At the r2SCAN meta-GGA level, La2TiRh4Ge3 (P-4m2) shows a nearest neighbours (Rh–Ge) of 2.48 Å, a nearest neighbours (Ti–Rh) of 2.55 Å and a nearest neighbours (La–Rh) of 3.21 Å.

At the r2SCAN meta-GGA level, Sr2Pt4Ge3Sb (P-4m2, tetragonal) shows a nearest neighbours (Pt–Ge) of 2.50 Å, a nearest neighbours (Pt–Sb) of 2.64 Å and a nearest neighbours (Sr–Pt) of 3.35 Å.

According to r2SCAN meta-GGA, TaV4W3 (Pmmm) has a nearest neighbours (V–W) of 2.61 Å and a nearest neighbours (Ta–V) of 2.68 Å.

At the r2SCAN meta-GGA level, Ni2Zn (C2/m, monoclinic) shows a nearest neighbours (Ni–Zn) of 2.45 Å and a nearest neighbours (Ni–Ni) of 2.46 Å.